| formula | system | functional | remark | infrared intensity (per cell, field normal to the surface) [km/mol] |
|---|---|---|---|---|
| (101)-oriented alpha-cristobalite SiO2 with 4.9 Q3 Si-OH surface sites per nm² | band of the umbrella of CH3 bonded to C (one mode per cell) at the reacting site after the step O-H* + Hf(MeCp)2Me(OMe) → O-Hf(MeCp)Me(OMe)* + MeCpH, cell area 1.6 nm² | r²SCAN+rVV10 | not checked against measurements; the product may have lower forms | 0.2 |
| (2×1) reconstruction of clean Si(001) | band of the rock of SiH2 bonded to Cl and Ge (one mode per cell) at the reacting site after the step SiH3Cl(g) → SiH2Cl* + H* (at the two atoms of one dimer (bare Si and bare Ge)), cell area 2.4 nm² | r²SCAN+rVV10 | not checked against measurements; the product may have lower forms | 1.7 |
| amorphous InGaZnO4 with a surface OH density of 6.9 nm⁻² | band of the bend of OH bonded to Ga and In (the lower in wavenumber of 2 such; one mode per cell) at the reacting site before the step O-H* + O-MoO2Cl* → (O)2MoO2* + HCl (earlier: MoO2Cl2 binds at O-H and loses Cl as HCl), cell area 1.2 nm² | PBEsol | not checked against measurements; one small patch, and a learned potential made the glass | 2.9 |
| Mo(110) (clean) | band of the umbrella of CH3 bonded to O (one mode per cell) at the reacting site before the step OMe* + H* → MeOH (earlier: MeOH dissociates at a bond to H), cell area 1.1 nm² | rev-vdW-DF2 | not checked against measurements | 3.0 |